compound & symmetry & case & method & remark & result \\
\hline
P2 S6 Zr1 & #84 & S vacancy (V$_{S}$), crystallographic position 4j, x/a = 0.18, y/b = 0.84, z/c = 0 & r²SCAN with HSE06 band edges & From another starting structure this defect rearranged the whole cell, so a lower form exists, its energies are upper limits, and its levels may be wrong & free-to-bound emission linewidth at 300 K (electron capture in charge state +1) 0.49 eV \\
Ga4 Mg1 O7 & #15 & N atom occupying an O lattice site (N$_{O}$), 8f (0.2, 0.44, 0.06) & r²SCAN with HSE06 band edges & further charges may be stable & free-to-bound emission linewidth at 300 K (electron capture in charge state 0) 0.67 eV \\
Ba2P2Se6 & P21/c & Sb on Se's site, site 4e at 0.33 0.52 0.26 & r²SCAN+rVV10 with HSE06 band edges & - & free-to-bound emission linewidth at 300 K (electron capture in charge state 0) 0.32 eV \\
Ruddlesden-Popper K$_3$Zn$_2$F$_7$ & - & Zn self-interstitial (Zn$_{i}$) & r²SCAN with HSE06 band edges & further charges may be stable & emission FWHM at 300 K for hole capture in charge state 0 0.79 eV \\